According to HSE06 on r²SCAN geometries, a Zn atom (bonded to 4 O; 3.32 Å from the defect) at an O vacancy (charge 0; the missing O was bonded to 1 In and 2 Ga; nearest metals Ga at 1.5 Å, In at 1.7 Å, Ga at 2.5 Å, Zn at 3.3 Å and In at 3.4 Å) in InGaZnO4 in a low-density amorphous state at 5.53 g/cm³ (remark: such values missed their lab check; a learned potential made the glass) has a C_Q (e²qQ/h) of ⁶⁷Zn of 21.2 MHz.